According to r²SCAN, Pd3Ni4 (R-3m) (spins ferromagnetic) has a calculated E_gap of 0.00 eV.